an M-phase (P21/c) HfO<sub>2</sub> (110) film with 8 layers of metal ions and vacuum on both sides (unpassivated) was studied in one-shot HSE06 on r2SCAN+rVV10 orbitals and geometries (remark: this method missed its lab check; the k-mesh can miss a band edge), where its ionization energy from the bulk VBM averaged over both surfaces equals 6.92 eV.
the gas-phase dissociative ionization e⁻ + SiMe2Br2 → SiMe2Br⁺ + Br + 2 e⁻ was studied in ωB97M-V//ωB97X-D3(BJ) (remark: not checked against measurements), where its thermodynamic threshold (T = 0 K) equals 10.72 eV.
the bromine–mercury neutral-atom pair in isolation (lowest state found, a positive value means Hg is the positive end of the dipole) was studied in scalar-relativistic r2SCAN, where its electric dipole moment μ(r = 0.35 Å) equals -3.74 D, its electric dipole moment μ(r = 0.4 Å) equals -3.08 D, its electric dipole moment μ(r = 0.45 Å) equals -0.50 D, its electric dipole moment μ(r = 0.5 Å) equals 3.13 D, its electric dipole moment μ(r = 0.6 Å) equals 0.99 D and its electric dipole moment μ(r = 0.7 Å) equals -0.89 D.
A hydroxyl's O at interstitial H (charge +1) in non-crystalline InGaZnO<sub>4</sub> was studied in HSE06 ΔSCF on r2SCAN geometries (remark: a learned potential made the glass; without the cell's charged background, about 0.2 eV higher per unit of positive charge; some sites aren't minima in HSE06; some sites include a lasting rearrangement of the glass), where its O 1s core-level binding energy shift relative to the O average in the defect-free film, averaged over the 4 sites bonded to 2 In and 1 Zn equals 1.36 eV, its O 1s BE shift vs. the defect-free film's O mean (average of the 3 sites with 3 In as bonded neighbors) equals 1.60 eV, its O 1s core-level binding energy shift relative to the O average in the defect-free film, averaged over the 8 sites bonded to 1 In and 1 Ga equals 1.23 eV, its O 1s BE shift vs. the defect-free film's O mean (average of the 8 sites with 1 In, 1 Ga, and 1 Zn nearest neighbors) equals 1.61 eV, its O 1s core-level binding energy shift relative to the O average in the defect-free film, averaged over the 4 sites bonded to 1 In and 1 Zn equals 1.04 eV and its O 1s core-level binding energy shift relative to the O average in the defect-free film, averaged over the 11 sites bonded to 1 In and 2 Zn equals 1.35 eV.
Within rev-vdW-DF2, cyclo[CH(O)CH<sub>2</sub>CH<sub>2</sub>CHCHCH]_ads → cyclo[CCH(O)CH<sub>2</sub>CH<sub>2</sub>CHCH]_ads + H_ads at the ruthenium (10-11) surface is found to have a d(C–H) at the transition state for the bond being cleaved of 1.60 Å, a magnitude of the imaginary vibrational wavenumber at the saddle point, slab kept rigid of 862 cm⁻¹, a net QTAIM charge on the adsorbate in the transition state of -0.98 e and a ZPVE correction to the forward barrier height of -0.21 eV.
An O atom (bonded to 4 Zn at 1.96 to 2.14 Å) in non-crystalline In-Zn oxide of metal composition In:Zn = 1:3 (defect-free, melt-quenched sample 3) was studied in r²SCAN (remark: such values missed their lab check; a learned potential made the glass; the sign means little, as η is near 1), where its C_Q(¹⁷O) equals -2.22 MHz and its quadrupolar asymmetry parameter η<sub>Q</sub> equals 1.
The etch step (*Si)SiCl3 + HCl(g) → *SiH + SiCl4(g) (HCl breaking the last Si-Si back bond; once the site has reacted with 2 HCl) on hydrogen-terminated silicon (110) with one Si-H bond per top-layer atom (computational cell spanning 1.25 nm² in the surface plane) was studied in HSE06-D3(BJ)//r2SCAN+rVV10 (remark: not checked against measurements; may include the relief of strain in an etched pit), where its reaction energy from separated reactants to separated products equals -2.77 eV.
dissociative ionization of gaseous ReF<sub>4</sub> into ReF<sub>3</sub> + F⁺ + 2 e⁻ by electron impact was studied in CCSD(T)//ωB97X-D3(BJ) (remark: not checked against measurements), where its thermodynamic threshold (T = 0 K) equals 21.93 eV.
Within transition-state theory on r2SCAN+rVV10, a single Cu adatom on Cu(111) with Au in a quarter of its top layer (remark: not checked against measurements; the added element's arrangement is assumed) is found to have a per-path rate constant for hopping in the lowest-barrier direction at 25 °C of 2.9e+07 s⁻¹, a per-path rate constant for hopping in the lowest-barrier direction at 100 °C of 2.7e+08 s⁻¹, a per-path rate constant for hopping in the lowest-barrier direction at 250 °C of 3.4e+09 s⁻¹ and a per-path rate constant for hopping in the lowest-barrier direction at 400 °C of 1.4e+10 s⁻¹.
Within RPBE, cubic Al [Fm-3m] (under (001)[100] shear, all other stress components relaxed) (remark: the same calculation in r2SCAN missed its lab check; in r2SCAN an instability sets in before the peak) is found to have a τ<sub>ideal</sub> (true shear stress, first peak) of 4.11 GPa.
Within RPBE, Mo at a substitutional site (Mo<sub>Pt</sub>) in cubic Pt [Fm-3m] (remark: the same calculation in PBEsol missed its lab check) is found to have a one third of the trace of the isotropic elastic dipole tensor, Tr(P)/3 (positive if the defect expands the lattice) of -0.9 eV.
Within PBEsol (partly with r2SCAN force constants) + T-matrix and Boltzmann transport, a W-for-B substitution (W<sub>B</sub>) in cubic BAs (1E20 defects/cm3 of charge -1, W shifted off its lattice site (interstitial-like, adjacent vacancy), phonon scattering by carriers not included) (remark: the same calculation in r2SCAN missed its lab check on dopants that give free carriers; rough, as its electronic state depends on the k-points; sensitive to a small gap between the defect's levels) is found to have a mean defect-induced phonon scattering rate at 1.5 THz of 10 ns⁻¹, a mean defect-induced phonon scattering rate at 2 THz of 260 ns⁻¹, a mean defect-induced phonon scattering rate at 3 THz of 210 ns⁻¹, a mean defect-induced phonon scattering rate at 4 THz of 180 ns⁻¹, a mean defect-induced phonon scattering rate at 6 THz of 170 ns⁻¹ and a mean defect-induced phonon scattering rate at 8 THz of 120 ns⁻¹.
Within ωB97M-V//ωB97X-D3(BJ), the gas-phase dissociative ionization e⁻ + GaMe2(StBu) → GaMe(StBu) + CH3⁺ + 2 e⁻ (remark: not checked against measurements) is found to have a thermodynamic threshold (T = 0 K) of 12.90 eV.
An In atom (neighbours O at 2.03, 2.08, 2.13, 2.18 and 2.30 Å; nearest metal Ga at 2.95 Å; 4.71 Å from the defect) at an O vacancy (charge +1; the missing O was bonded to 1 In, 1 Ga and 1 Zn; nearest metals Ga at 1.7 Å, In at 2.0 Å, Zn at 2.3 Å, In at 3.2 Å and Zn at 3.4 Å) in amorphous In-Ga-Zn oxide (In:Ga:Zn = 4:2:3) was studied in HSE06 on r2SCAN geometries (remark: not checked against measurements; a learned potential made the glass; this method's Ga and In couplings were 30 to 70% too small in two measured radicals; the isotropic part lacks core polarization; this form is never the stable one in HSE06), where its isotropic ¹¹⁵In HFCC equals 27.6 MHz, its ¹¹⁵In HFCC (smallest-magnitude principal component) equals 24.4 MHz, its ¹¹⁵In hyperfine coupling tensor principal component (intermediate in magnitude) equals 24.9 MHz and its strongest principal hyperfine coupling to the indium-115 nucleus equals 33.5 MHz.
The reaction BuPO3H2 → C4H10O3P* + H* (by C-H scission; BuPO3H2 = butylphosphonic acid) on bare Mo(110) (1.12 nm² cell) was studied in RPBE//r2SCAN+rVV10 (remark: not checked against measurements), where its reaction energy from the separated reactants to the adsorbed products, with the surface annealed equals -0.32 eV.
Within PBE0-D3(BJ), the gas-phase reaction SiCl3(OAc) → SiCl3 + OAc (remark: not checked against measurements) is found to have a BDE_298 of 452.6 kJ mol⁻¹ and a molar reaction entropy Δ_rS_m at 298 K and 1 bar of 192 J/(mol K).